{"formula": "m-HfO2", "case": "Pb_Hf defect, charge -1, spin 1/2, about C1 symmetry, nucleus: Pb with 7 O at 2.16 to 2.46 Å, part of the defect and with the most spin", "xc": "r²SCAN on HSE06 geometries", "remark": "this charge is never the stable one; the isotropic part lacks core polarization", "isotropic hyperfine splitting constant of ²⁰⁷Pb [MHz]": 42512, "b for ²⁰⁷Pb (A∥ = a + 2b) [MHz]": 25.3}